At the RPBE level, Si at the Σ11 (332)[1-10] symmetric tilt grain boundary in fcc Cu (one solute atom per 1.20 nm²) (remark: the same calculation in r2SCAN missed its lab check) shows a segregation energy at the most stable site, relative to a substitutional site in bulk Cu (negative = favorable segregation) of -0.21 eV.